Calculated properties

1. Cd2AlIn3O8 in R-3m, +3.6% biaxial strain in the (0001) plane: DFT-PBE cell volume per atom 14.1 Å^3/atom
2. Bi2FeAlO6 in R3, +2.4% biaxial strain in the (11-20) plane: DFT-PBE cell volume per atom 12.8 Å^3/atom